Compound & Case & Functional & Remark & Adsorption energy difference from the bare surface (positive if weaker) [eV] \\
\hline
Mo(N(CH3)2)4 adsorbed on Mo(110) precovered with 4.6 O per nm² & 1.75 nm² cell & RPBE//rev-vdW-DF2 & the same calculation in rev-vdW-DF2 missed its lab check on clean surfaces; an adsorbed state may be short-lived & 0.40 \\
HCOOH(ads) on Ru(0001) with an initial EtCp coverage of 1.9 per nm² & simulation cell of 1.59 nm² in the surface plane & rev-vdW-DF2 & this method missed its lab check on clean surfaces; the clean surface's cell may differ in width & 0.09 \\